| Compound | Space group | System | Theory | Result |
|---|---|---|---|---|
| InCo₂Hf₂ | - | (100)-cut slab, about 7 Å thick, orientation given in the ordered crystal's axes, with manganese in place of the outermost cobalt | DFT-PBEsol | electronic density of states near the Fermi level (within about 0.2 eV) 0.866 states/eV per atom; near-EF spin polarization -17.89 %; highest spin magnetic moment among all atomic sites 3.543 Bohr magnetons |
| tetragonal Ga₄Nb₂Ti | I4/mmm, No. 139 | neutral titanium vacancy defect, supercell size: 28 atoms | DFT-PBEsol | electronic density of states near the Fermi level (within about 0.4 eV) 0.475 states/eV per atom |